Computed values

At the PBE0-D3(BJ)/SMD//B3LYP-D4 level, the aqueous cleavage of the Ge-Ge bond of Ge(GeH3)(OH)2-GeH3 (a cluster model of germanium) by OH⁻ (6 further explicit waters, etchant at 1 mol/L, associative path) (remark: this method missed its lab check; the change with temperature is unreliable; ωB97M-V's barriers for Ge and SiGe are far above those from measured etch rates) shows a log10 of the Eyring rate per bond in s⁻¹ (80 °C, 1 mol/L of etchant) of 2.0. According to LC-ωPBE-D3(BJ)/SMD//B3LYP-D4, the cleavage of the Ga–As bond by aqueous OH⁻ in the Ga(OH)2(H2O)-AsH2 cluster model of GaAs (hydrolysis in 1 M etchant with 2 extra explicit solvent waters) (remark: this method missed its lab check; the change with temperature is unreliable; the metal has fewer neighbors than in many solids, so may react far more easily than its film; the metal may hold too few waters; ωB97M-V's barriers on metals are below measured ones) has a log10 of the Eyring rate per bond in s⁻¹ (80 °C, 1 mol/L of etchant) of -0.7. According to r2SCAN-D4/SMD//B3LYP-D4, the aqueous cleavage of the Si-N bond of Si(NH2)3-NH2 (a cluster model of silicon nitride) by acid hydrolysis with H3O⁺ (4 further explicit waters, etchant at 1 mol/L, associative path) (remark: this method missed its lab check; the change with temperature is unreliable; ωB97M-V's Si-N barriers are far below those from measured etch rates) has a log10 of the Eyring rate per bond in s⁻¹ (80 °C, 1 mol/L of etchant) of 6.9 and a log10 of the Eyring rate per bond in s⁻¹ (160 °C, 1 mol/L of etchant) of 8.4. According to r2SCAN-D4/SMD//B3LYP-D4, the aqueous oxidation of the Si-Si bond of Si(OH)-Si at a corner of a ten-atom cage cut from silicon and capped with H, as on a (111) face (a cluster model of silicon) by peracetic acid with HF (extra explicit H2O: 3, etchant: 1 M and preassociated, oxidation: multistep) (remark: this method missed its lab check; the change with temperature is unreliable) has a log10 of the Eyring rate per bond in s⁻¹ (80 °C, 1 mol/L of preassociated etchant) of 1.1. At the PBE0-D3(BJ)/SMD//B3LYP-D4 level, the aqueous Si-H bond oxidation of SiH3-H by H2O2 (with NH3) (extra explicit H2O: 3, etchant: 1 M and preassociated, oxidation: multistep) (remark: this method missed its lab check; the change with temperature is unreliable) shows a log10 of the Eyring rate per bond in s⁻¹ (80 °C, 1 mol/L of preassociated etchant) of -2.6. According to ωB97M-V/C-PCM//B3LYP-D4, the reaction in which Br2 in water oxidizes the aluminum–nitrogen bond of the AlN model cluster Al(OH)2(H2O)-NH2 (extra explicit H2O: 3, etchant: 1 mol/L, reaction type: multistep oxidation) (remark: this method missed its lab check; the change with temperature is unreliable; the metal has fewer neighbors than in many solids, so may react far more easily than its film; the metal may hold too few waters; ωB97M-V's barriers on metals are below measured ones) has a log10 of the Eyring rate per bond in s⁻¹ (80 °C, 1 mol/L of etchant) of -2.4. According to DLPNO-CCSD(T)/CBS//B3LYP-D4 plus ωB97M-V/SMD solvation, the wet-etch reaction in which aqueous F⁻ breaks the Si-Si bond of silicon modeled as a Si(SiH3)(OH)2-SiH3 cluster (4 additional explicit water molecules, 1 M etchant, associative mechanism) (remark: this method missed its lab check; the change with temperature is unreliable) has a log10 of the Eyring rate per bond in s⁻¹ (80 °C, 1 mol/L of etchant) of 4.5. According to PBE0-D3(BJ)/SMD//B3LYP-D4, the aqueous cleavage of the Si-Si bond of SiH2(SiH3)-SiH3 (a cluster model of silicon) by HF2⁻ (2 further explicit waters, etchant at 1 mol/L, associative path) (remark: this method missed its lab check; the change with temperature is unreliable) has a log10 of the Eyring rate per bond in s⁻¹ (80 °C, 1 mol/L of etchant) of -4.2. According to LC-ωPBE-D3(BJ)/SMD//B3LYP-D4, aqueous scission of the Si-Si bond in SiH2-Si by HF together with H3O⁺ on the edge of a 10-atom silicon cage terminated with H, a cluster model of Si (100) (with 3 extra waters treated explicitly, 1 mol L⁻¹ preassembled etchant, direct pathway involving no adduct) (remark: this method missed its lab check; the change with temperature is unreliable) has a log10 of the Eyring rate per bond in s⁻¹ (80 °C, 1 mol/L of preassociated etchant) of -10.1. According to r2SCAN-D4/SMD//B3LYP-D4, the aqueous cleavage of the Si-Si bond of Si(SiH3)F2-SiH3 (a cluster model of silicon) by OH⁻ (4 further explicit waters, etchant at 1 mol/L, associative path) (remark: this method missed its lab check; the change with temperature is unreliable) has a log10 of the Eyring rate per bond in s⁻¹ (80 °C, 1 mol/L of etchant) of 6.3. According to r2SCAN-D4/SMD//B3LYP-D4, the aqueous cleavage of the Ge-Si bond of GeH(OH)2-SiH3 (a cluster model of SiGe) by HF with H3O⁺ (3 further explicit waters, etchant at 1 mol/L, its parts already together, associative path) (remark: this method missed its lab check; the change with temperature is unreliable; ωB97M-V's barriers for Ge and SiGe are far above those from measured etch rates) has a log10 of the Eyring rate per bond in s⁻¹ (80 °C, 1 mol/L of preassociated etchant) of -12.6. According to PBE0-D3(BJ)/SMD//B3LYP-D4, the aqueous cleavage of the Ge-Si bond of Ge(SiH3)(OH)F-SiH3 (a cluster model of SiGe) by F⁻ (3 further explicit waters, etchant at 1 mol/L, associative path) (remark: this method missed its lab check; the change with temperature is unreliable; B3LYP-D4 and ωB97M-V disagree, so the saddle may be misplaced; ωB97M-V's barriers for Ge and SiGe are far above those from measured etch rates) has a log10 of the Eyring rate per bond in s⁻¹ (80 °C, 1 mol/L of etchant) of -8.6. According to r2SCAN-D4/SMD//B3LYP-D4, the aqueous cleavage of the Si-O bond of Si(CH3)(OH)2-OSiH3 (a cluster model of a low-k organosilicate) by HF2⁻ (2 further explicit waters, etchant at 1 mol/L, associative path) (remark: this method missed its lab check; the change with temperature is unreliable) has a log10 of the Eyring rate per bond in s⁻¹ (80 °C, 1 mol/L of etchant) of 3.6. At the ωB97M-V/C-PCM//B3LYP-D4 level, the cleavage of the Si–O bond by aqueous H2F3⁻ in the Si(OSiH3)3-OSiH3 cluster model of SiO2 (3 additional explicit water molecules, 1 M etchant, associative mechanism) (remark: this method missed its lab check; the change with temperature is unreliable) shows a log10 of the Eyring rate per bond in s⁻¹ (80 °C, 1 mol/L of etchant) of 1.5. At the r2SCAN-D4/SMD//B3LYP-D4 level, the silicon nitride wet-etch step in which aqueous HF with H3PO4 breaks the Si-N bond of the model cluster Si(OH)2F-NHSiH3 (3 extra explicit H2O, [preassociated etchant] = 1 M, associative mechanism) (remark: this method missed its lab check; the change with temperature is unreliable; ωB97M-V's Si-N barriers are far below those from measured etch rates) shows a log10 of the Eyring rate per bond in s⁻¹ (80 °C, 1 mol/L of preassociated etchant) of 5.0 and a log10 of the Eyring rate per bond in s⁻¹ (160 °C, 1 mol/L of preassociated etchant) of 4.3. According to PBE0-D3(BJ)/SMD//B3LYP-D4, the aqueous cleavage of the Al-O bond of Al(OH)2(H2O)-OAl(OH)2(H2O) (a cluster model of Al2O3) by H3PO4 (3 further explicit waters, etchant at 1 mol/L, a path on which the metal first binds the new group) (remark: this method missed its lab check; the metal has fewer neighbors than in many solids, so may react far more easily than its film; the metal may hold too few waters; ωB97M-V's barriers on metals are below measured ones; forms with a further bridge, which can be much lower, were left out) has a log10 of the Eyring rate per bond in s⁻¹ (25 °C, 1 mol/L of etchant) of 5.1.